Simulation summary

We ran DFT-r2SCAN on Mg5HfO10B2 (P2/m) and found that its bulk modulus is 147 GPa.
When CdIn3AsSe4 (R3m) is calculated with r2SCAN+rVV10, the bulk modulus is 27 GPa.
We ran DFT-r2SCAN on LiMnAg (P4/nmm) and found that its bulk modulus is 46 GPa.
We ran DFT-r2SCAN on BeGe3O7 (Cmcm) and found that its bulk modulus is 146 GPa.